First-principles data

| compound | space group | system | method | remark | result | measured |
|---|---|---|---|---|---|---|
| Er2SrO4 | Pnma, #62 | ion: Cu, by: interstitial, directions: 1 | a learned potential (on structures that it relaxed and DFT didn't) | - | Em (Cu_i, lowest-barrier path, MLIP) 0.582 eV | - |
| V10Ca3O25 | P1, #1 | - | r2SCAN+U | - | ΔEf -2.60 eV/atom | - |
| Zn9Ni2Tb | I41/amd, #141 | (210) slab | the study of adsorption in HSE06+D4 (starting from r2SCAN's structures) | - | ΔE_ads(OH) at the HSE06-D4 level -1.64 eV; Cl adsorption energy (HSE06+D4) -2.43 eV; HSE06+D4 adsorption energy difference ΔE_Cl* − ΔE_OH* -0.79 eV | - |
| skutterudite CoSb3 | - | spin polarization neglected | r2SCAN+rVV10 | - | volumetric mass density 7.68 g cm⁻³; cohesive energy 3.50 eV/atom | CoSb3 (skutterudite, Im-3): density = 7.64 g/cm³ (298 K, X-ray density) |
| GaKTe2 | I-42d, #122 | (110) slab | r2SCAN+rVV10 | about 0.4 eV more on a face of like energy | electron affinity (semilocal DFT) 2.93 eV; semilocal IP 4.64 eV | - |
| MnGe2Se4 | Cc | - | r²SCAN | - | ΔEf -0.40 eV/atom | - |
| wadsleyite (Mg2SiO4) | - | - | HSE06 | - | theoretical direct band gap 6.64 eV | Mg2SiO4 (forsterite, Pnma): band gap = 8.7 eV (300 K, normal-incidence specular reflectance) |
| ZnCd2Se3 | Imm2, #44 | - | r2SCAN+rVV10 | - | volume per atom 26.2 Å3/atom | - |
| α-SnSe | - | (100) slab | r2SCAN+rVV10 | - | surface energy per unit area 0.27 J m-2 | - |
| cassiterite (SnO2) | - | B(i) defect | r²SCAN | may include the filling of a band | B binding energy (one added atom) -2.06 eV | - |
| Nb4Ca4O11N | Pm, #6 | spin polarization neglected | r²SCAN | - | volumetric mass density 4.90 g cm⁻³; cohesive energy 6.45 eV/atom; DOS at the Fermi level 0.292 per eV per atom | - |
| Ba4SrSn11O16 | Pm | - | r2SCANh | - | volume per atom 19.6 Å3/atom | - |
| Fe4Si | I4/m, #87 | - | r²SCAN | - | average energy of a set of vacancies 1.24 eV | - |
| GaYGe | P63/mmc, #194 | - | r²SCAN | - | volumetric mass density 6.22 g cm⁻³; decomposition energy (negative if stable) 48 meV per atom; cohesive energy 4.30 eV/atom; DOS at the Fermi level 0.30 per eV per atom | - |
| AlZnPt2 | P4/mmm, #123 | (101) slab | r²SCAN | - | vacuum work function 4.88 eV | - |
| Sc16O15 | R-3m, #166 | - | r²SCAN | - | elastic shear modulus 99 GPa; modulus of elasticity in tension 251 GPa | - |
| Sn3Ba2O8 | C2/m, #12 | - | r²SCAN | - | vertical energy gap from the conduction band edge to the next band up 3.32 eV; minimum splitting between the top two valence bands near the VBM 0.32 eV; minimum eigenvalue of the hole effective-mass tensor 1.49 m₀; highest hole effective mass in any crystal direction 17.07 m₀; splitting between the spin-up and spin-down valence band maxima 0.00 eV; VB1–VB2 splitting at the VBM 0.55 eV | - |
| Ba2SrV2O8 | R3m | - | r²SCAN | - | total magnetic moment per atom 0.00 Bohr magnetons per atom | - |
| Cs4Mg3Cl10 | I4/mmm | - | r2SCAN+rVV10 | - | elastic shear modulus 12 GPa; modulus of elasticity in tension 32 GPa | - |
| MgB | Cmcm | - | r²SCAN | - | ΔEf 0.00 eV/atom | - |
| ZrMnCa2O6 | P21/c, #14 | - | r2SCAN+U | - | largest local moment 2.60 Bohr magnetons; volume magnetization μ0M 0.00 T; energy of the lowest non-ferromagnetic order relative to the ferromagnetic state -6 meV per magnetic atom | - |
| NbTiAs | Pnma, #62 | (210) slab | r²SCAN | on (210), next to Nb and Ti | dissociative chemisorption energy of CH4 with fragments on neighbouring sites at the r²SCAN level -1.33 eV | - |
| HfS3 | P21/m, #11 | - | r2SCAN+rVV10 | - | volume per atom 20.4 Å3/atom | - |
| Nb5S2 | I4/mmm, #139 | - | rev-vdW-DF2 | - | volumetric mass density 7.38 g cm⁻³; decomposition energy (negative if stable) 45 meV per atom; DOS at the Fermi level 0.76 per eV per atom | - |